First-principles data

r2SCAN+rVV10 predicts that a surface Y atom (bonded to 6 O, and to Cl of the adsorbate; 1.5 Å below the adsorbate-free surface's top heavy atom; one of 4 alike) beside reacted HfCl4 (split into Cl3Hf (on O and Y) and Cl (on Y)) on bixbyite-phase Y₂O₃(111) after hydroxylation, with 3.1 OH/nm² in bridging positions (0.52 nm⁻² coverage) (remark: other products may be lower) has a min. Y-O bond distance of 2.23 angstrom, a maximum bond distance r_max(Y–O) of 2.51 angstrom and an Y(surface)-Cl(adsorbate) bond distance of 3.04 angstrom.